Simulation summary

We ran r²SCAN ΔSCF on HSE06+D3(BJ) geometries on a W atom (bonded to 1 F at 2.22 Å and 5 Se at 2.49 to 2.53 Å; bonded to the added F; 3.1 Å into the monolayer WSe2 from the other interface) at a Se vacancy with added 2 F (charge 0; 1.3 Å into the monolayer WSe2 from the interface) in a stack of amorphous HfO2 on monolayer WSe2 (remark: atoms' shifts narrowly missed their lab check; one small model of the interface) and found that its W 4f core-level binding-energy shift relative to the mean line inside the defect-free monolayer WSe2 is 0.57 eV.